First-principles data

TASK run on O monovacancy close to the am-Al2O3/beta-Ga2O3(-201) heterointerface, distance to interface 1 = 3.7 Å, in a-Al2O3, Al coordination number 3 (remark: one site in one model; shallow levels aren't counted; a lower structure may be missing) finished: thermodynamically stable charge state with Fermi level at the valence band edge of β-Ga2O3 = 2 e, thermodynamically stable charge state with Fermi level at the conduction band edge of β-Ga2O3 = 0.00 e
HSE run on O monovacancy close to the am-SiO2/beta-Ga2O3(-201) heterointerface, 6.1 Å into β-Ga2O3 from interface 1, site bonded to 4 Ga (remark: one site in one model; shallow levels aren't counted) finished: thermodynamically stable charge state with Fermi level at the valence band edge of β-Ga2O3 = 2 e, thermodynamically stable charge state with Fermi level at the conduction band edge of β-Ga2O3 = 0.00 e